Computed values

Task: estimate the r2SCAN ΔSCF result for Si-site Ir in beta-N4Si3 (charge +1, atom: N with 2 Si at 1.74 to 1.76 Å and 1 Ir at 1.84 Å, 1.8 Å from the defect) (remark: such values missed their lab check).
Answer: N 1s core-level shift relative to the same site in the perfect crystal 1.28 eV, N 1s XPS chemical shift vs. the mean of all nitrogen sites in the defect-free crystal 0.98 eV, initial-state term of ΔEB(N 1s) (defective minus perfect crystal, same site) 2.27 eV and ΔEB(N 1s) due to final-state effects (vs. the same site in the pristine host) -0.99 eV